First-principles data

Ba<sub>2</sub>Ag<sub>3</sub>In (Cm, No. 8) / DFT-r2SCAN / unscreened intraband plasma energy 2.39 eV / lowest principal unscreened plasma frequency 1.90 eV / lowest plasmon frequency 7.94 eV / plasmonic quality factor −ε<sub>1</sub>/ε<sub>2</sub> at 633 nm 0.46 / solar absorptance of an opaque sample 40 % / daylight transmission at 10 nm thickness 35 %
Ag<sub>2</sub>ZnZr<sub>2</sub>F<sub>14</sub> (C2/m, No. 12) / DFT-r2SCAN / V/N 14.4 A^3/atom
K3NdTb2S6 (C2/m) / r2SCAN+rVV10 / n(K 3p) per atom summed over filled states 6.0 / centre of gravity of the occupied K 3p states with respect to the top of the valence band -12.66 eV / n(Nd 5d) per atom summed over filled states 1.8 / n(Tb 5d) per atom summed over filled states 1.8 / n(S 3p) per atom summed over filled states 4.9 / centre of gravity of the occupied S 3p states with respect to the top of the valence band -1.37 eV
BaZnSb<sub>2</sub> (I4/mmm, No. 139) / r2SCAN+rVV10 / absorptive part of the interband relative permittivity at 0.5 eV 16 / absorptive part of the interband relative permittivity at 0.75 eV 12 / absorptive part of the interband relative permittivity at 1 eV 7.1 / absorptive part of the interband relative permittivity at 1.25 eV 3.4 / absorptive part of the interband relative permittivity at 1.5 eV 3.3 / absorptive part of the interband relative permittivity at 2 eV 5.0
BaNiBiAs (P4/nmm) / r2SCAN+rVV10 / electric field gradient (EFG) V<sub>zz</sub> at arsenic nuclei 0.48 ×10²¹ V/m² / As quadrupolar asymmetry parameter η<sub>Q</sub> 0.00 / unsigned quadrupole coupling constant (QCC) of As 3.61 MHz / highest As NQR frequency 1.81 MHz
AlNbO4 (C2/m) / r2SCAN shifted to the HSE06 gap / threshold energy for direct absorption of 1 per micrometer 5.04 eV / computed absorption onset relative to the band gap 0.53 eV / threshold energy for direct absorption of 10 per micrometer 5.31 eV / α<sub>direct</sub> at λ = 589 nm 0.00 per μm / ideal solar cell efficiency for a 0.5 μm thick absorber with direct absorption only 0.0 %
SrGa<sub>2</sub>Br<sub>8</sub> (C2/m, No. 12) / r2SCAN+rVV10 shifted to the HSE06 gap / threshold energy for direct absorption of 1 per micrometer 4.40 eV / computed absorption onset relative to the band gap 0.09 eV / threshold energy for direct absorption of 10 per micrometer 4.99 eV / α<sub>direct</sub> at λ = 589 nm 0.00 per μm / ideal solar cell efficiency for a 0.5 μm thick absorber with direct absorption only 0.0 %
Sr2YHfO6 (P21/c) / DFT-r2SCAN / elastic constant C<sub>46</sub> 3.8 GPa